Formula  Symmetry  Theory  Computed band gap Eg [eV]
Sr2CdPBi  No. 11  optB86b-vdW  0.00
CaZrTi2O7  C2  B1WC  5.26